First-principles data

r2SCAN gives monoclinic Co₂Pd₂Ni₅(100) surface in C2/m, #12 (20.5 Å film) an E_surf of 2.6 J/m2.
r2SCAN predicts that omega-phase Ti(101̄1) surface (20.5 Å film) has an electronic density of states near the Fermi level (within about 0.2 eV) of 1.064 states/eV per atom.
LDA predicts that HgZn3S4 in P3m1 (remark: doubtful: it includes the strain energy of another functional's geometry) has a ΔE_f of -0.7 eV atom⁻¹.
r2SCAN gives rhombohedral Ba₂RuAlO₆ in R3̄m, #166 (remark: not the ground state) a max. atomic spin moment m_s of 1.710 Bohr magnetons.
r2SCAN gives As_P⁰ in rhombohedral AsP₃ in R3, #146 (36-atom cell, As-rich) a ΔE_f of 0.1 eV.
BEEF-vdW gives Mn substituting for Te in hexagonal GaTe in P63/mmc (1 in 16) a net spin magnetisation per cell of 3 Bohr magnetons and a max. atomic spin moment m_s of 3.748 Bohr magnetons.
r2SCAN-L gives tetragonal Cr₂B a calculated E_gap of 0.0 eV. As measured, Cr2B (I4/mcm) has a band gap of 0 eV (tetragonal, metallic, no gap).
r2SCAN predicts that rhombohedral V₃Mo₃Sb₂(101̄0) surface in R32, #155 (6.1 Å film) has a work function Φ of 4.1 eV.
LDA gives tetragonal PdTl₂Br₂Cl₄(101) surface in I4/mmm, #139 (11.3 Å film) (remark: doubtful: it includes the strain energy of another functional's geometry) an E_surf of 0.1 J/m2.
optB88-vdW predicts that rhombohedral Y₄Rh₂Au in R3̄m, #166 has an electronic density of states near the Fermi level (within about 0.2 eV) of 0.698 states/eV per atom.
r2SCAN+SOC predicts that Hᵢ⁰ in tetragonal SrPtAl₆ in P4/mmm, #123 (32-atom cell, from the pure elements) (remark: doubtful: it includes the strain energy of another functional's geometry) has a ΔE_f of 0.6 eV.
r2SCAN gives BaSrIr2O6 in P3m1 a R at 589 nm of 12.08 %, a refractive index at a wavelength of 589 nm of 2.064, an absorption index k at 589 nm of 0.052 and a refractive index at a wavelength of 193 nm of 1.979.
optB86b-vdW gives a two-dimensional (2D) nanosheet of rhombohedral Hf₂PSe₂ in R3̄m, #166 (1 layer) a calculated E_gap of 0.0 eV.
PBEsol gives monoclinic BaCa₄Te₃Se₂ in Cm, #8 a m_h* (harmonic average over directions) of 0.363 m₀, a frequency of the highest optical mode at Γ in the computed cell of 205.8 cm-1 and a ΔE_mix vs. C2/m BaCa₄Te₅ and C2/m BaCa₄Se₅ of 15.53 meV/atom.
PBEsol predicts that Sn_Si in rhombohedral HfGe₂Si₃N₈ in R3̄m, #166 (1 in 6) (remark: doubtful: two programs disagree under PBEsol) has a substitution energy of 3.8 eV.
PBEsol predicts that tetragonal Cs₂TaBr₄I₂ in I4/mmm, #139 has a bulk modulus K of 12 GPa.
r2SCAN+rVV10 predicts that tetragonal V₅CoPt₄(110) surface in P4/mmm, #123 (7.5 Å film) has an E_surf of 3.2 J/m2.
HSEsol gives a neutral C interstitial in Ca2PtNi3 in R-3m (24-atom cell) an electronic density of states near the Fermi level (within about 0.4 eV) of 0.456 states/eV per atom.
r2SCAN gives V substituting for Nb (4-fold site) in Nb5Si3 in Fmmm (1 in 20) a substitution energy of 0.0 eV.
HISS predicts that Ag2SnBiTe4 in P2/m has an electronic density of states near the Fermi level (within about 0.4 eV) of 0.205 states/eV per atom.
r2SCAN gives monoclinic InGaTe₃(100) surface in C2, #5 (6.4 Å film) an electron affinity (EA) of 4.8 eV.
optB88-vdW predicts that tetragonal Ca₅Ga in P4/mmm, #123 has an electronic density of states near the Fermi level (within about 0.2 eV) of 0.945 states/eV per atom.
HSE12+SOC gives a two-dimensional (2D) nanosheet of trigonal HgB₂C₈N₈ in P3̄m1, #164 (2 layers) a calculated E_gap of 6.6 eV.
PBEsol predicts that La3CeCu2O8 in Amm2 has a ρ of 7.075 g cm⁻³, a nearest-neighbor distance averaged over all atoms of 2.168 Å, a cell parameter a of 5.606 Å, a lattice parameter b of 5.608 Å, a unit-cell edge length c of 12.12 Å and a mean separation ⟨d⟩ between lanthanum and its 4 closest neighbors of 2.390 Å.